DFT results

orthorhombic Sn2Ti3O10 [Cmm2] by r²SCAN → effective mass of electrons 1.20 m_e
triclinic C16H20MnN10O4S2 [P-1] by r²SCAN+rVV10 → effective mass of electrons 5.60 m_e